Computed values

Br-terminated Si(100)-(2×1) (one Br per dimer atom), recoil ejection of Si from the surface, outward normal recoil of Si (4 Si-Si surface bonds, depth 3.31 Å below the top atom), cell area 1.18 nm², 0 K by r²SCAN (remark: this method missed its lab check on differences between elements' cohesive energies) -> energy cost of removing a neutral silicon atom with all atomic positions fixed 8.83 eV
bare (10-10) surface of wurtzite ZnO, recoil ejection of Zn from the surface, Zn bound to the surface by 3 Zn-O bonds and 0.34 Å lower than the top atom of the slab, kicked 25° off the outward normal along a random unobstructed azimuth, 1.34 nm² lateral cell, 0 K by r²SCAN (remark: not checked against measurements) -> energy cost of removing a neutral zinc atom with all atomic positions fixed 6.45 eV
(110) surface of tungsten, initially bare, with 4.7 fluorine atoms added per square nanometer, recoil ejection of WF2 from the surface, kick along the outward normal to the group WF2 as a whole with ligands that it shared with its neighbours, which has 10 W-W and 3 F-W bonds to the surface and whose W lies 1.52 Å below the highest atom, 0.85 nm² cell at 0 K by PBEsol on r²SCAN geometries (remark: the same calculation in r2SCAN missed its lab check on differences between elements' cohesive energies) -> unrelaxed removal energy of neutral WF2 (all atoms fixed) 13.88 eV
MgO(100) with each replaced O exchanged for 2 Cl, 0.7 per nm², starting from the bare surface, recoil ejection of MgCl from the surface, outward-normal kick to the whole MgCl group incl. shared ligands, 4 Mg-O and 3 Cl-Mg bonds to the surface, Mg 2.45 Å below the highest atom, 1.41 nm² cell, 0 K by HSE06 on r²SCAN geometries (remark: not checked against measurements) -> unrelaxed removal energy of neutral MgCl (all atoms fixed) 10.64 eV
clean Ge(100)-p(2×2) buckled-dimer surface after addition of 1.6 HF per nm², recoil ejection of F from the surface, 1.28 nm² slab at 0 K, outermost F launched along the outward normal, 1 bond to substrate Ge by RPBE on r²SCAN geometries (remark: the same calculation in r2SCAN missed its lab check on differences between elements' cohesive energies) -> energy cost of removing a neutral fluorine atom with all atomic positions fixed 4.67 eV
amorphous SiO2 bearing F, in a rearranged configuration, recoil ejection of SiF from the surface, 1.45 nm² cell, 0 K, initial velocity along the outward normal given to the whole SiF unit, which is anchored by 3 Si-O bonds and whose Si sits 1.22 Å below the top atom by RPBE on r²SCAN geometries (remark: not checked against measurements; a learned potential made the glass) -> unrelaxed removal energy of neutral SiF (all atoms fixed) 14.89 eV
rearranged form of amorphous InGaZnO4 with OH, then modified (added HF: 3.4 per nm²), recoil ejection of ZnF from the surface, kick along the outward normal to the group ZnF as a whole with ligands that it shared with its neighbours, which has 3 Zn-O and 1 F-Zn bonds to the surface and whose Zn lies 1.29 Å below the highest atom, 1.16 nm² cell at 0 K by HSE06 on r²SCAN geometries (remark: not checked against measurements; a learned potential made the glass) -> unrelaxed removal energy of neutral ZnF (all atoms fixed) 7.80 eV
(111) surface of aluminum, initially bare, with 4.8 chlorine atoms added per square nanometer, recoil ejection of AlCl from the surface, kick along the outward normal to the group fragment of 1 Al and 1 Cl as a whole, which has 3 Al-Cl bonds to the surface and whose Al lies 2.08 Å below the highest atom, 0.83 nm² cell at 0 K by RPBE on r²SCAN geometries (remark: the same calculation in r2SCAN missed its lab check on differences between elements' cohesive energies) -> frozen-atom removal energy (to take neutral fragment of 1 Al and 1 Cl far away with every atom frozen) 4.72 eV